DFT results

Task: estimate the r2SCAN+rVV10 result for the reaction Ta(NtBu)(NEt2)3 → Ta(NtBu)(NEt2)2* + NEt2* (dissociative adsorption) on bare α-Al2O3(0001) (1.37 nm² cell).
Answer: TS bond length of the new Ta-O bond 2.12 angstrom, TS bond length of the new N-Al bond 1.83 angstrom and saddle-point distance R(Ta···N) of the bond broken in the reaction 3.04 angstrom